First-principles data

Mg5NiZn4 (space group P4/mmm), (110) surface, 6.7 Å film by PET-OMat-S (machine-learned potential) (remark: doubtful: the cells may differ in a second way, such as a distortion that only some of them made, so their differences needn't come from the stated change) → specific surface energy 0.74 J/m²
Mo-Ag compound Mo6Ag (space group Fmmm, No. 69), (010) surface, 8.8 Å film by r2SCAN meta-GGA → specific surface energy 2.58 J/m²